Task: estimate the r²SCAN result for alpha-BaTi(PO<sub>4</sub>)<sub>2</sub>.
Answer: magnetization M 0.00 μ_B/atom

Q: What does r²SCAN give for MgRhZn<sub>2</sub> [Fm-3m, cubic]?
A: The density is 7.44 g cm⁻³, the E<sub>coh</sub> is 2.88 eV/atom and the density of states at the Fermi energy is 0.371 per eV per atom.

Q: What does r²SCAN give for Y<sub>16</sub>Hf<sub>4</sub>N<sub>21</sub> [P-4, tetragonal] (no spin)?
A: The density is 7.00 g cm⁻³, the E<sub>coh</sub> is 6.54 eV/atom and the density of states at the Fermi energy is 0.07 per eV per atom.

Q: What does GGA-PBEsol give for VGe<sub>2</sub>(11-21) [P6<sub>2</sub>22, hexagonal]?
A: The surface formation energy is 1.47 J/m².